DFT results

When Cs2MnTe2 (Ibam) is calculated with r2SCAN, the computed minimum direct band gap is 2.72 eV.